Calculated properties

Ca(SCN)2·2H2O (Pnma) by HSE06 => electronic permittivity 2.82, refractive index 1.68, birefringence 0.256, reflectance below the gap 0.064, electronic polarisability 15.9 Å³ per formula unit
Ba2SrO3 (Immm) by HSE06 => electronic permittivity 3.60, refractive index 1.90, birefringence 0.011, reflectance below the gap 0.096, electronic polarisability 13.2 Å³ per formula unit
Ca3Ta4O12F2 (R-3m) by HSE06 => electronic permittivity 3.85, refractive index 1.96, birefringence 0.046, reflectance below the gap 0.106, electronic polarisability 33.0 Å³ per formula unit
Rb3MgH5 (I4/mcm) by r2SCAN => electronic permittivity 2.71, ionic permittivity 5.69, refractive index 1.65, birefringence 0.009, reflectance below the gap 0.060, electronic polarisability 16.6 Å³ per formula unit
Ag2Mn3(P2O7)2 (P-1) by HSE06 => electronic permittivity 3.06, refractive index 1.75, birefringence 0.017, reflectance below the gap 0.074, electronic polarisability 26.6 Å³ per formula unit
Sr2ZnSbP (Cmc2_1) by r2SCAN and r2SCAN+rVV10 => electronic permittivity 8.68, ionic permittivity 7.01, refractive index 2.95, birefringence 0.326, reflectance below the gap 0.243, electronic polarisability 24.7 Å³ per formula unit
InMoO4 (P-3m1) by HSE06 => electronic permittivity 3.32, refractive index 1.82, birefringence 0.093, reflectance below the gap 0.085, electronic polarisability 11.3 Å³ per formula unit
beta-CuAlCl4 by r2SCAN and r2SCAN+rVV10 => electronic permittivity 3.01, ionic permittivity 1.42, refractive index 1.73, birefringence 0.036, reflectance below the gap 0.072, electronic polarisability 13.5 Å³ per formula unit